Computed values

amorphous SiO2 with 4.1 OH per nm², 1,3-diisopropylimidazol-2-ylidene adsorbed, 1.45 nm² cell by rev-vdW-DF2//r2SCAN+rVV10 (remark: not checked against measurements; one patch of a glass that a learned potential made; the slab has a lower form) => molecular adsorption energy (negative if bound) -1.61 eV
substitutional silver on an tantalum site in a-TaC, mean across local environments, one per site by RPBE on r2SCAN geometries (remark: not checked against measurements; a learned potential made the glass; some hops differ from the host atom's; some hops don't start from their lowest state; sites were chosen for an easy hop of the host's atom) => binding energy to a neighbouring Ta vacancy (positive if they attract) 0.31 eV
bare W(110), MoCl5 adsorbed on a full inhibitor layer of pyridine (bound by pyridine → C5H4N* + ½ H2; 4.7 per nm²), 1.48 nm² cell, gas at 10 Pa by transition-state theory on rev-vdW-DF2//r2SCAN+rVV10 (remark: not checked against measurements; each molecule is taken to wait as the bound ion; the adsorbed precursor is ionized, so this holds only at about one per cell; with estimated vibrations) => log10 of the equilibrium fractional coverage by the intact molecule, ignoring reactions (400 °C) -0.6
indium gallium zinc oxide (space group R3m, no. 160), point defect Si_Zn, ordered model, q = +2, n_def = 1×10²⁰ cm⁻³, without phonon-carrier scattering by r2SCAN + T-matrix and Boltzmann transport (remark: this method missed its lab check on dopants that give free carriers; the defect's scattering is probably a little low; the real, disordered material conducts heat much less well) => lattice thermal conductivity at 300 K (perpendicular to c) 19.7 W/(m K), lattice thermal conductivity at 300 K (along c) 14.3 W/(m K)
4H-SiC (space group P63mc), P on Si's site, 4H polytype, charge +1, C3v symmetry, atom: the defect's P, with 4 C as neighbours by PBEsol at r2SCAN's lattice => single-atom (Einstein) wavenumber (stiffest axis, with all other atoms held) 513 cm-1
tetragonal zirconium trialuminide, (100) top surface, current along [010], single crystal, fully diffuse surface scattering (p = 0), D0_23 structure by r2SCAN + a Boltzmann size-effect model (remark: not checked against measurements; its bulk resistivity comes from a calculation that missed its lab check) => square-wire resistivity at 295 K (5 nm wide) 40.0 μΩ cm, square-wire resistivity at 295 K (10 nm wide) 24.1 μΩ cm, square-wire resistivity at 295 K (20 nm wide) 16.0 μΩ cm
gas-phase abstraction Ru(C6H6)(chd) + H → Ru(cyclo[CH2CHCHCHCHCH])(C6H6) + H2, chd: 1,3-cyclohexadiene by ωB97M-V//ωB97X-D3(BJ) (remark: this method missed its lab check on activation energies) => activation enthalpy at 298 K (from separated reactants, doublet path) 12.5 kJ/mol
ZrCl4 adsorbed on the clean AlN(10-10) surface, adsorbed without dissociation, 1.08/nm² by rev-vdW-DF2//r2SCAN+rVV10 (remark: not checked against measurements) => adsorption energy (negative if bound) -4.86 eV
amorphous HfO2 with 6.7 F/nm², top Hf atom (originally bonded to 5 F and 1 O) carrying 2 C2H5 (the surface has 2 F fewer), A = 1.19 nm² per surface cell by r2SCAN+rVV10 (remark: a state may be metastable; one patch of a glass that a learned potential made; the surface is metastable, as it has a lower form) => Bader charge of the Hf atom 2.58 e, total Bader charge of the ligands -1.06 e, outward displacement of the Hf atom -0.08 Å, length of the Hf atom's shortest bond to the surface 1.96 Å, number of the Hf atom's remaining bonds to the surface 4
Si-terminated PtSi(011) slab (axes b < a < c) carrying adsorbed CH3OH by rev-vdW-DF2 (remark: this method missed its lab check) => adsorption energy (negative if bound) -0.81 eV, formation energy (against CH4(g), H2O(g) and H2(g)) 0.36 eV
Pd_6 on Si(111):CH3, one CH3 per outermost Si atom, most stable structure located, not reacted with the substrate by HSE06+D3(BJ)//r2SCAN+rVV10 (remark: the same calculation in r2SCAN+rVV10 missed its lab check; may include a change of the surface itself; an atom lies within the surface; includes the cost of raising sunken adatoms to the surface; rests on an intact structure that is metastable against reacting with the surface) => binding energy per atom against isolated adatoms (positive if bound) -1.19 eV
amorphous In-Zn-O with In:Zn = 1:1, Zn atom (bonded to 4 O; 3.92 Å from the defect) at interstitial H (charge -1; as H on metal; nearest metals Zn at 1.7 Å, Zn at 1.8 Å, In at 2.8 Å, Zn at 2.9 Å and Zn at 3.1 Å) by r2SCAN (remark: not checked against measurements; a learned potential made the glass; usually not the lowest form at this charge; without the cell's charged background, about 0.2 eV higher per unit of positive charge; with the core hole its sign may differ) => initial-state Zn 1s binding-energy shift (relative to its element's mean in the defect-free film) 0.43 eV, initial-state Zn 1s binding-energy shift (relative to the same atom without the defect) -0.11 eV
wurtzite Al0.67Sc0.33N with Ga on 16.7% of the cation sites, (0001) film at +2% biaxial strain, one quasi-random Al24Sc16Ga8N48 cell by r2SCAN (remark: not checked against measurements) => lattice constant a 3.338 Å, lattice constant c 4.941 Å
gas-phase ligand-exchange reaction BCl3 + AlH3 → BHCl2 + AlH2Cl by PBE0-D3(BJ)//ωB97X-D3(BJ) (remark: not checked against measurements) => transition-state enthalpy at 298 K (relative to the separated reactants, singlet path, step 2 of 2) -102.9 kJ/mol
LaRu2As2 (lanthanum ruthenium arsenide) (space group I4/mmm, no. 139), r2SCAN-optimized geometry by r2SCAN with spin–orbit coupling + Boltzmann transport with a constant mean free path (remark: the same calculation in r2SCAN missed its lab check; so anisotropic that a polycrystal's value can lie far from the mean) => ordinary weak-field Hall coefficient at 295 K (negative if electron-like) (field along a) 1.91 ×10⁻¹⁰ m³/C, ordinary weak-field Hall coefficient at 295 K (negative if electron-like) (field along c) -5.26 ×10⁻¹⁰ m³/C, ordinary weak-field Hall coefficient at 295 K (negative if electron-like) (averaged over directions) -0.484 ×10⁻¹⁰ m³/C
O atom at the [1-210]-axis symmetric tilt grain boundary on the (10-12) plane of hcp Ru, Ru-site substitution at the loosest site, GB area per solute 0.69 nm² by r2SCAN (remark: this method missed its lab check; the solute relaxes over 1 Å off that site) => segregation energy from an interstitial site in bulk Ru (negative if bound) -0.06 eV
an N vacancy near the interface of Si2N2O on Si(001), 4.6 Å into the amorphous Si2N2O from interface 2, at a site bonded to 3 Si by r2SCAN (remark: one site in one model; a metastable level in HSE06; the same calculation in HSE06 missed its lab check) => transition level above valence band of Si (0/-1) 0.61 eV
initially bare bixbyite In2O3(111), after replacing 6.8 O per nm² by 2 Cl each, removal of one surface atom as InCl3(g), 1.78 nm² cell by rev-vdW-DF2//r2SCAN+rVV10 (remark: not checked against measurements; a rebuilt layer, which a real surface needn't reach; an upper bound) => removal energy (at the easiest site found, with any ligands taken from the surface) 1.12 eV
the aqueous equilibrium [Hf(OH)4(H2O)2] + C3H7NO2 ⇌ [Hf(C3H6NO2)(OH)3(H2O)] + 2 H2O, ligand, in any protonation state: L-alaninate by ωB97M-V/SMD//B3LYP-D4 with no outer waters (remark: not checked against measurements, and ωB97M-V/SMD's mean absolute error on binding constants is 8.1 log units) => log10 of the equilibrium constant at 25 °C 7.0, standard Gibbs energy of reaction at 25 °C -39.7 kJ/mol
pristine NiAl (110) facet, S atom (in OS; bonded to O, and to Ni and Al of the surface) of reacted SOCl2 (split into OS (on Al and Ni) and 2 × Cl (on Al and Ni)), surface coverage 1.08 nm⁻² by PBEsol ΔSCF on r2SCAN+rVV10 geometries (remark: not checked against measurements; other products may be lower) => core-level S 2p3/2 binding-energy shift (relative to S bonded to O and 2 Cl in gaseous SOCl2, after adding the adsorbate-free surface's work function) -6.65 eV
zinc-blende Si0.5Ge0.5, point defect P_i, ordered alloy, at the energy minimum of the migration path by PBEsol (remark: a rival form or path lies close; not checked against measurements) => lowest principal value of the elastic dipole (positive if it expands the crystal) (charge -1, Fermi level at the valence band top) 3.2 eV, middle principal value of the elastic dipole (positive if it expands the crystal) (charge -1, Fermi level at the valence band top) 7.2 eV, highest principal value of the elastic dipole (positive if it expands the crystal) (charge -1, Fermi level at the valence band top) 14.3 eV
gaseous SnCl3, name: tin trichloride by ωB97X-D3(BJ) => zero-point energy 0.091 eV
Ir(111) with one fcc-bound O atom per four top-layer Ir atoms (2×2 periodicity), N atom (bonded to 2 C and Hf; N-C 1.45 Å, N-Hf 2.09 Å) of intact adsorbed HfCp(NMe2)3, surface coverage 0.98 nm⁻² by r2SCAN ΔSCF on r2SCAN+rVV10 geometries (remark: not checked against measurements) => initial-state part of the N 1s shift (relative to N bonded to 2 C and Hf in gaseous HfCp(NMe2)3, after adding the adsorbate-free surface's work function) 1.75 eV
B19 MoIr (space group Pmma, no. 51), r2SCAN-relaxed structure, b < a < c by r2SCAN => mean Fermi velocity 6.80 ×10⁵ m/s
the reaction 5 MoO2Br2(g) + 4 Si2Cl6(g) + 17 H2(g) → Mo5Si3(s) + 5 SiBr2Cl2(g) + 14 HCl(g) + 10 H2O(g) by ωB97M(2) with measured sublimation enthalpies and rev-vdW-DF2's formation energy of the solid (remark: the same calculation in ωB97M-V missed its lab check) => reaction enthalpy at 298 K -0.65 eV
bimolecular oxidative-addition reaction between PtCl2(CO)2(g) and CH3CH2I(g) producing Pt(C2H5)Cl2I(CO)2(g) by PW6B95-D3(BJ) on a saddle from the learned potential OrbMol-v2 (remark: not checked against measurements; DFT didn't confirm this saddle; backside and radical paths weren't searched) => transition-state electronic energy relative to the separated reactants (singlet path) 197.1 kJ/mol
Co(CH2CHCH2)(CO)2* → Co(CO)2* + CH2CHCH2* on Co(0001) by rev-vdW-DF2 (remark: this method missed its lab check) => activation barrier from the adsorbed reactant 0.38 eV
OH-terminated amorphous Al2O3 (7.2 OH nm⁻²), surface O atom (bonded to 3 Al; accepting an H bond from O; 2.9 Å below the adsorbate-free surface's top heavy atom) beside intact adsorbed pyrrole, surface coverage 0.90 nm⁻² by r2SCAN on r2SCAN+rVV10 geometries (remark: one small patch, and a learned potential made the glass; the surface is metastable, as it has a lower form; a bond of the surface opens) => Bader charge of O (ground state) -1.62 e, Bader charge of O (with the core hole, counting its charge) -0.93 e
cobalt monosilicide (space group P213, no. 198), self-supporting film (orientation (100), thickness 1.1 nm), at 300 K, transport along the better-conducting in-plane <100> axis, 20 atomic layers thick, two Co/Si surfaces each cut 0.87 Å above the adjacent Co/Si layer by r2SCAN (remark: not checked against measurements; magnetic here, unlike the bulk, perhaps spuriously; functionals differ widely on its moments) => ballistic conductance per width 3.59 G₀/nm, ballistic conductance per cross-sectional area 0.254 ×10¹⁵ S/m², ratio to the bulk's ballistic conductance per area 3.86, ratio to the bulk's conductivity (at the same constant relaxation time) 5.75, share of the ballistic conductance in the majority spin channel 57 %
clean anatase TiO2(101), etch step *OH + *OH → *O + H2O(g) (H2O forming from OH and a neighbouring OH; once the site has reacted with 2 HF), A = 1.16 nm² per surface cell by r2SCAN+rVV10 (remark: not checked against measurements; a better way to the gas may need less; the initial surface may have a lower form) => overall barrier (largest rise from any state to a later one, desorption included) 1.17 eV
substitutional O at the Al site 4.1 Å below the Al/Co-terminated CoAl(110) surface, O moves off-site on relaxation by r2SCAN+rVV10 on rescaled rev-vdW-DF2 geometries (remark: the same calculation in rev-vdW-DF2 missed its lab check on pure metals; the slab may have a lower magnetic state) => substitution energy (O taken from gaseous H2O minus H2, Al returned to solid Al) 4.74 eV
wurtzite GaN (space group P63mc), interstitial Co, with the pure elements as reservoirs by r2SCAN with HSE06 band edges (remark: a lower state may be missing; not checked against measurements) => formation energy with Fermi level in mid gap 4.20 eV, most stable charge with Fermi level in mid gap 1 e